Computed values

At the r2SCAN level, a Ga atom (bonded to 4 O; 3.93 Å from the defect) at an O vacancy holding one H (charge -1; as H on metal; the missing O was bonded to 2 Ga and 2 Zn; nearest metals Zn at 2.0 Å, Ga at 2.0 Å, Zn at 2.0 Å, Ga at 2.4 Å and Zn at 3.3 Å) in InGaZnO4 in the amorphous phase (remark: not checked against measurements; a learned potential made the glass; metals trap two of the electrons, and in HSE06 such forms are almost never as stable as charge +1; without the cell's charged background, about 0.2 eV higher per unit of positive charge; with the core hole its sign may differ) shows a Ga 1s BE shift (initial state only) vs. mean Ga BE of the defect-free film of -0.11 eV and a Ga 1s binding energy shift in the initial-state approximation, relative to the same atom without the defect of -0.06 eV.